{"formula": "2H-aluminium nitride", "case": "titanium–zinc complex (TiAl–ZnAl), lowest formation energy configuration for each q", "xc": "DD-r2SCAN", "remark": "not checked against measurements", "relaxation volume for q = -1, E_F at the VBM [Å^3]": 8.8, "V_rel (q = -1, E_F = CBM) [Å^3]": 1.8, "strain derivative of the defect formation energy, dE_f/dε, for biaxial tension in the (001) plane, q = -1, E_F at the VBM [meV/%]": -353, "strain sensitivity of the defect formation energy under [100] uniaxial tensile stress, signed minimum over orientations (q = -1, Fermi level at VBM) [meV/%]": -128, "formation energy change per unit tensile strain under [100] uniaxial stress, highest value over orientations, q = -1, E_F at the valence band maximum [meV/%]": -120}